First-principles data

When the Mg_{Ga}-Va_{Ga} complex in GaAs is calculated with r²SCAN (remark: Mg_Ga–v_Ga can rearrange into a lower defect; v_Ga can rearrange into a lower defect), the E_b for Mg_{Ga}[-] + Va_{Ga}[-] → (Mg_{Ga}–Va_{Ga})[2-] (positive if bound) is -0.07 eV, the E_b for Mg_{Ga}[-] + Va_{Ga}[2-] → (Mg_{Ga}–Va_{Ga})[3-] (positive if bound) is -0.30 eV and the E_b for Mg_{Ga}[-] + Va_{Ga}[3-] → (Mg_{Ga}–Va_{Ga})[4-] (positive if bound) is -0.77 eV.

We ran HSE on the Va_{Si}-H_{i} complex in 4H-SiC (remark: v_Si–H_i can rearrange into a lower defect; v_Si(-4) may not be converged; v_Si can rearrange into a lower defect) and found that its E_b for Fermi energy at the conduction band edge (positive if bound) is 3.15 eV.